Computed values

The reaction La-O-H* + LaCp3 → La-O-La(C5H5)2* + CpH (next cycle's ligand exchange; following O-H* + LaCp3 → O-La(C5H5)2* + CpH and then O-La(C5H5)2* + H2O → O-La(C5H5)(OH)* + CpH and then O-La(C5H5)(OH)* + H2O → O-La(OH)2* + CpH; the grafted La is bonded to two O and two OH of the surface) on SiO2(101) (α-cristobalite, 4.9 single silanols/nm²) (A_cell = 1.63 nm²) was studied in r2SCAN+rVV10 (remark: the reference surface relaxed to a lower form; the starting fragment isn't quite the equation's), where its zero-point correction to the activation barrier (from the adsorbed state) equals -0.16 eV, its zero-point correction to the transition-state energy (relative to the separated reactants) equals -0.13 eV, its zero-point correction to the adsorption energy before reaction equals 0.02 eV and its zero-point correction to the reaction energy (from the separated reactants to the separated products) equals -0.06 eV.